DFT results

At the DFT (r2SCAN) level, cleavage along a (100) plane doped with La at Mo sites in cubic Mo (Im3̄m) (2.52 La per nm² or 1 per 4 primitive cells of the plane, neutral cell, cut between atomic planes 1.58 Å apart) (remark: r2SCAN probably overstates the clean faces' magnetism) shows a largest site magnetic moment with the two halves pulled rigidly apart by 2.2 Å of 0.86 μB and a maximum atomic moment m_max in the large-separation limit of rigid cleavage of 1.10 μB.

At the RPBE on rescaled r²SCAN geometries level, a freestanding NW (wire axis ∥ [0001], D = 0.46 nm) of hexagonal Re (P6₃/mmc) (5 atoms per repeat) (remark: the relaxation wasn't fully converged) shows a highest atom-resolved magnetic moment of 0.46 μB, a lowest signed atom-resolved magnetic moment (positive along the largest moment) of -0.11 μB and a sum of local magnetic moments per 5-atom cell of 0.76 μB.

At the DFT (r2SCAN) level, a freestanding NW (wire axis ∥ [111], D = 0.42 nm) of cubic Mo₃Al (Pm3̄n) (8 atoms per repeat, as Al2Mo6) (remark: partly reconstructed from the ideal cut; magnetic here, unlike the bulk, perhaps spuriously; another spin state competes) shows a highest atom-resolved magnetic moment of 0.57 μB, a lowest signed atom-resolved magnetic moment (positive along the largest moment) of -0.35 μB and a sum of local magnetic moments per 8-atom cell of 1.38 μB.

According to DFT (r2SCAN), a freestanding NW (wire axis ∥ [110], D = 0.79 nm) of tetragonal Al₃Zr (I4/mmm) (D023 structure, 16 atoms per repeat, as Al12Zr4) (remark: magnetic here, unlike the bulk, perhaps spuriously; another spin state competes) has a highest atom-resolved magnetic moment of 0.08 μB, a lowest signed atom-resolved magnetic moment (positive along the largest moment) of 0.00 μB and a sum of local magnetic moments per 16-atom cell of 0.32 μB.

At the RPBE on rescaled r²SCAN geometries level, a freestanding NW (wire axis ∥ [110], D = 1.54 nm) of cubic Ta (Im3̄m) (48 atoms per repeat) (remark: functionals differ widely on its moments) shows a highest atom-resolved magnetic moment of 0.00 μB.

According to DFT (r2SCAN), a freestanding NW (wire axis ∥ [101̄0], D = 0.82 nm) of trigonal Ta₂N (P3̄m1) (21 atoms per repeat, as Ta14N7) (remark: magnetic here, unlike the bulk, perhaps spuriously; another spin state competes) has a highest atom-resolved magnetic moment of 0.30 μB, a lowest signed atom-resolved magnetic moment (positive along the largest moment) of -0.05 μB and a sum of local magnetic moments per 21-atom cell of 1.24 μB.

According to RPBE on rescaled r²SCAN geometries, a freestanding NW (wire axis ∥ [100], D = 0.63 nm) of tetragonal Ru₂Al₃ (I4/mmm) (7 atoms per repeat, as Al4Ru3) (remark: its moments gain little, and may vanish with more k-points) has a highest atom-resolved magnetic moment of 0.09 μB, a lowest signed atom-resolved magnetic moment (positive along the largest moment) of 0.00 μB and a sum of local magnetic moments per 7-atom cell of 0.19 μB.

According to DFT (r2SCAN), a suspended (110)-oriented film, 0.62 nm in thickness, of cubic CoSi (P2₁3) (12 atomic layers, both faces Si-terminated and cut 0.58 Å above the next Co/Si layer, with 3.7 O atoms/nm² adsorbed in an ordered layer on the top face) (remark: magnetic here, unlike the bulk, perhaps spuriously; functionals differ widely on its moments) has a highest atom-resolved magnetic moment of 1.06 μB, a lowest signed atom-resolved magnetic moment (positive along the largest moment) of -0.03 μB and a sum of local magnetic moments per 17-atom cell of 4.42 μB.